crystal, space group, functional, result
WSBr, F-43m, G₀W₀@r2SCAN, G0W0 Fermi surface complexity factor for holes 1.2; G0W0 hole effective mass along the lightest direction 14.73 m_0; G₀W₀ quasiparticle hole mass in the direction of largest mass 14.73 m_0; assured p-type complexity factor calculated with G0W0 1.2; assured G0W0 hole DOS effective mass 16.99 m_0
BeB2S4, I-4, G₀W₀@r2SCAN, G0W0 Fermi surface complexity factor for holes 2.4; G0W0 hole effective mass along the lightest direction 0.79 m_0; G₀W₀ quasiparticle hole mass in the direction of largest mass 0.80 m_0; assured p-type complexity factor calculated with G0W0 2.4; assured G0W0 hole DOS effective mass 1.41 m_0
ordered Ge0.75Si0.25O2, Cmmm, G₀W₀@r2SCAN, G0W0 Fermi surface complexity factor for holes 1.0; G0W0 hole effective mass along the lightest direction 1.20 m_0; G₀W₀ quasiparticle hole mass in the direction of largest mass 1.77 m_0; assured p-type complexity factor calculated with G0W0 1.0; assured G0W0 hole DOS effective mass 1.35 m_0
calcite-type ScBO3, R-3c, G₀W₀@r2SCAN, G0W0 Fermi surface complexity factor for holes 10.1; G0W0 hole effective mass along the lightest direction 2.51 m_0; G₀W₀ quasiparticle hole mass in the direction of largest mass 6.00 m_0; assured p-type complexity factor calculated with G0W0 1.9; assured G0W0 hole DOS effective mass 3.81 m_0
lead niobium oxide PbNb2O6, P-3, G₀W₀@r2SCAN, G0W0 Fermi surface complexity factor for holes 1.0; G0W0 hole effective mass along the lightest direction 0.66 m_0; G₀W₀ quasiparticle hole mass in the direction of largest mass 0.80 m_0; assured p-type complexity factor calculated with G0W0 1.0; assured G0W0 hole DOS effective mass 0.73 m_0
zirconium selenide ZrSe3, P21/m, G₀W₀@r2SCAN, G0W0 Fermi surface complexity factor for holes 1.8; G0W0 hole effective mass along the lightest direction 0.26 m_0; G₀W₀ quasiparticle hole mass in the direction of largest mass 3.14 m_0; assured p-type complexity factor calculated with G0W0 1.8; assured G0W0 hole DOS effective mass 0.95 m_0
scandium indium oxide ScInO3, R-3, G₀W₀@r2SCAN, G0W0 Fermi surface complexity factor for holes 9.1; G0W0 hole effective mass along the lightest direction 2.29 m_0; G₀W₀ quasiparticle hole mass in the direction of largest mass 2.38 m_0; assured p-type complexity factor calculated with G0W0 7.8; assured G0W0 hole DOS effective mass 8.01 m_0
SrPbSeS, P4/mmm, G₀W₀@r2SCAN, G0W0 Fermi surface complexity factor for holes 2.0; G0W0 hole effective mass along the lightest direction 0.10 m_0; G₀W₀ quasiparticle hole mass in the direction of largest mass 0.24 m_0; assured p-type complexity factor calculated with G0W0 2.0; assured G0W0 hole DOS effective mass 0.21 m_0
ilmenite-type ZnTiO3, -, G₀W₀@r2SCAN, G0W0 Fermi surface complexity factor for holes 7.6; G0W0 hole effective mass along the lightest direction 1.54 m_0; G₀W₀ quasiparticle hole mass in the direction of largest mass 1.63 m_0; assured p-type complexity factor calculated with G0W0 6.7; assured G0W0 hole DOS effective mass 5.14 m_0
ordered CdGeAs0.5P1.5, P2221, G₀W₀@r2SCAN, G0W0 Fermi surface complexity factor for holes 1.0; G0W0 hole effective mass along the lightest direction 0.18 m_0; G₀W₀ quasiparticle hole mass in the direction of largest mass 0.44 m_0; assured p-type complexity factor calculated with G0W0 1.0; assured G0W0 hole DOS effective mass 0.30 m_0
Sr3PbSeS3, P4/nmm, G₀W₀@r2SCAN, G0W0 Fermi surface complexity factor for holes 11.1; G0W0 hole effective mass along the lightest direction 0.11 m_0; assured p-type complexity factor calculated with G0W0 11.1; assured G0W0 hole DOS effective mass 0.85 m_0
CuAu-ordered Ga2SbAs, P-4m2, G₀W₀@r2SCAN, G0W0 Fermi surface complexity factor for holes 0.7; G0W0 hole effective mass along the lightest direction 0.27 m_0; G₀W₀ quasiparticle hole mass in the direction of largest mass 0.38 m_0; assured p-type complexity factor calculated with G0W0 0.7; assured G0W0 hole DOS effective mass 0.23 m_0
ordered Hf0.875Ti0.125O2, P1, G₀W₀@r2SCAN, G0W0 Fermi surface complexity factor for holes 1.4; G0W0 hole effective mass along the lightest direction 1.24 m_0; G₀W₀ quasiparticle hole mass in the direction of largest mass 7.03 m_0; assured p-type complexity factor calculated with G0W0 1.4; assured G0W0 hole DOS effective mass 2.62 m_0
ordered Ga0.875Al0.125Sb0.5As0.5, P2, G₀W₀@r2SCAN, G0W0 Fermi surface complexity factor for holes 1.2; G0W0 hole effective mass along the lightest direction 0.30 m_0; G₀W₀ quasiparticle hole mass in the direction of largest mass 0.43 m_0; assured p-type complexity factor calculated with G0W0 1.2; assured G0W0 hole DOS effective mass 0.40 m_0